r2SCAN-D4/SMD//B3LYP-D4 gives the aqueous-phase reaction of HF with SiH(SiH$_{3}$)$_{2}$-SiH$_{3}$ (Si cluster model) that breaks the Si-Si bond (microsolvated by 6 additional H2O, c(etchant) = 1 mol/L, direct path without an adduct) (remark: this method missed its lab check; the change with temperature is unreliable) a log10 k (Eyring, per bond, k in s⁻¹, 80 °C, 1 M etchant) of -6.7.